Computed values

MS2 gives tetragonal ordered CdS₀.₅Se₀.₅ [P4̄m2] a computed direct gap E_g,dir of 1.129 eV. r2SCAN predicts that an atomically thin sheet of MoReTe₄ has a work function Φ of 4.54 eV. HSE06@PBE predicts that an atomically thin sheet of ordered In₀.₇₅Ga₀.₂₅Se (in-plane ε_xx = ε_yy = +4%) has a computed direct gap E_g,dir of 1.720 eV. MACE-MPA-0 (machine-learned potential) gives monoclinic ordered GeS₀.₂₅Se₀.₅Te₀.₂₅ [Pm] (Pm ordering, 67% unlike pairs) (remark: doubtful: it includes the strain energy of another functional's geometry) a total energy minus that of the Pm configuration in which 44% of pairs are unlike of 2.621 meV atom⁻¹. r2SCAN+D3(BJ) predicts that monoclinic Mg₂ZnCl₆ [C2/m] has a computed direct gap E_g,dir of 5.510 eV. CHGNet 0.3.0 (machine-learned potential) gives hexagonal SiO₂ [P6₂22] (+1.5% strain applied along the [11̄00] axis) an E_strain of 1.044 meV atom⁻¹ and a stress along the uniaxial loading direction (positive for tension) of 1.592 GPa. PBE gives monoclinic Ta₂NbVO₁₀ [Pm] (+2% strain applied along the [100] axis) a volume of 14.0 Å3/atom. LDA predicts that h-MgO [P6₃/mmc] (at 8 GPa) has a lowest zone-center optical phonon frequency (negative if imaginary) of 300.4 1/cm.